Computed values

Formula & Symmetry & Theory & Remark & Result \\
\hline
Ti2NbB2 & P4/mbm & rev-vdW-DF2 & - & volume 12.0 Å³ per atom \\
As$_2$AuBa$_2$Hg & P-6m2 & vdW-DF-C09 & doubtful: it relaxed to a cell whose proportions differ from the given one's by over 8% & volume 27.8 Å³ per atom \\
MoPt$_4$ & I4/m & r²SCAN & - & lattice constant a 6.236 Å; lattice constant c 3.906 Å; density 19.16 g/cm³; mean distance to the nearest neighbour 2.744 Å; mean distance from Mo to its 12 nearest neighbours 2.768 Å \\
Ge2N2S & I4/mmm & r²SCAN & - & volume 15.6 Å³ per atom \\
CaCl$_4$ & P-1 & r²SCAN & - & lowest optical phonon at the zone centre (negative if imaginary) 46.22 cm⁻¹; mean electronic relative permittivity 3.465; long-wavelength refractive index (mean over directions) 1.861 \\
Lu$_2$O$_7$Zr$_2$ & C2/m & DD-RSH-CAM & - & calculated band gap 7.45 eV \\
BCr$_2$Ga & P6$_3$/mmc & r²SCAN & - & lowest optical phonon at the zone centre (negative if imaginary) 108.9 cm⁻¹ \\
dimolybdenum nitride (Mo$_2$N) & R-3m & PBEsol & - & lowest optical phonon at the zone centre (negative if imaginary) 140.4 cm⁻¹; resistivity from phonons at 300 K (in the basal plane) 25.54 μΩ cm; resistivity from phonons at 300 K (along c) 39.54 μΩ cm; electron-phonon coupling constant λ 0.639; electrons' mean free path at 300 K 3.629 nm \\
CdLi$_2$Se$_4$Si & I-4 & PET-OMat-S+D3(BJ) (machine-learned potential) & - & volume 23.5 Å³ per atom \\
Ag$_3$BCa & P-6m2 & WC+SOC & - & density of states within about 0.2 eV of the Fermi level 0.401 states/eV per atom \\
Ca2BeSbBi & Cmc21 & r²SCAN & - & hole mass (harmonic mean over directions) 0.300 m_e \\
YTlGeI6 & P312 & r²SCAN & without LO-TO splitting & top optical phonon 169 cm⁻¹ \\